ZnAl2SnSb4 [I-42m, #121] by PBEsol → bulk modulus 50 GPa
LuInO3 [P21/m, #11], with the lattice vectors of LuYO3 by PBEsol (remark: without LO-TO splitting) → top optical phonon 578 cm⁻¹
BaAu2Sn [R-3m, #166] by PBEsol → energy of formation -0.56 eV per atom
YPdHgGe2 [F222, #22] by optPBE-vdW → density of states within about 0.4 eV of the Fermi level 0.316 states/eV per atom
SnGe5Se5Te [P3m1, #156], under 0.5 GPa pressure by HSE06 → lattice constant a 4.007 Å, lattice constant c 21.01 Å, density 5.707 g/cm³, mean distance to the nearest neighbour 2.702 Å, shortest distance from Se to its first shell of neighbours 2.655 Å, longest distance from Se to its first shell of neighbours 3.088 Å
BeNa2SnS4 [I-4, #82] by optB88-vdW → calculated band gap 2.20 eV
Fe3CoNi [Cmcm, #63] by SOGGA → density of states within about 0.4 eV of the Fermi level 1.129 states/eV per atom, spin polarisation near the Fermi level -36.41 %, largest spin moment on one atom 2.521 μB
La2CoGaSb [P4/mmm, #123] by MACE-MPA-0 (machine-learned potential) → shear modulus (Hill average) 24.24 GPa, Young's modulus (Hill average) 63.24 GPa, elastic constant C11 70.93 GPa, elastic constant C12 53.51 GPa, elastic constant C13 24.51 GPa, elastic constant C33 145.1 GPa
MgCN2 [R-3m, #166] by LDA → calculated smallest direct gap 4.477 eV
NaH [P63/mmc, #194] by r2SCAN → static permittivity 9.2
Li2PbSe3 [Imm2, #44] by B3LYP → calculated band gap 1.55 eV
RuCu [I41/amd] by PET-OMat-S (machine-learned potential) → lowest optical phonon at the zone centre (negative if imaginary) 151.4 cm⁻¹
LaInS2 [Pmma, #51] by r²SCAN+SOC → volume 25.5 Å³ per atom
BeCu2I4 [I-42m, #121] by TM → volume 28.2 Å³ per atom
LiZnPO4 [I-4, #82] by HSE06 → calculated band gap 6.18 eV
Rh5Pt [Cmmm] by SevenNet-0 (machine-learned potential) → lowest optical phonon at the zone centre (negative if imaginary) 83.49 cm⁻¹
Sn2Bi2Te5 [P-3m1, #164] by r²SCAN+rVV10 → hole mass (harmonic mean over directions) 0.192 m_e
Bi4S5Te [C2/m] by PBEsol → elastic Debye temperature 160.3 K, hole mass (harmonic mean over directions) 0.273 m_e
CsKCd2SPo2 [Cm], +2.4% biaxial strain in the (001) plane by PBEsol → energy relative to the unstrained cell 3.677 meV/atom, mean in-plane stress, positive in tension 0.659 GPa
V2CuGa [P4/mmm] by r2SCAN → resistivity from phonons at 300 K (in the basal plane) 13.79 μΩ cm, resistivity from phonons at 300 K (along c) 29.51 μΩ cm, electron-phonon coupling constant λ 0.385, electrons' mean free path at 300 K 5.543 nm
SrGaP [P3m1, #156] by HSE06 → calculated smallest direct gap 0.822 eV
D022 VPd3 [I4/mmm], +2% biaxial strain in the (001) plane by LDA (VWN) → net moment 0.06 μB per atom
BePbSn2Te4 [P2/m] by r2SCAN (remark: without LO-TO splitting) → top optical phonon 257 cm⁻¹
BaCaAs2 [P-6m2, #187] by PET-OMAD-S (machine-learned potential) → energy of formation -1.07 eV per atom
Rh2Bi2SeS [P21, #4] by HSE06 → energy of formation -0.59 eV per atom
V4AuC2S [P-6m2, #187] by PBEsol → bulk modulus 216 GPa
Ca3AsBr3 [Pm-3m, #221] by r2SCAN (remark: without LO-TO splitting) → top optical phonon 197 cm⁻¹
Li2H4O2BrI [Pmm2], +1% uniaxial strain along [001] by r²SCAN+D3(BJ) → static permittivity 11.4
Pb4ZnS3Se2 [R3m, #160] by HSE06 → calculated smallest direct gap 1.237 eV
BaSrSn4As4 [P2/m, #10], with the lattice vectors of BaSrGe4As4 by rVV10 → lowest optical phonon at the zone centre (negative if imaginary) 63.73 cm⁻¹
CaSbO2Cl [P21/m, #11], (001)-plane biaxial strain: -2% by r2SCAN → lowest optical phonon at the zone centre (negative if imaginary) 90.77 cm⁻¹, mean electronic relative permittivity 3.709, long-wavelength refractive index (mean over directions) 1.926
BaSrMgWO6 [F-43m], at 5 GPa by MS1 → calculated band gap 3.16 eV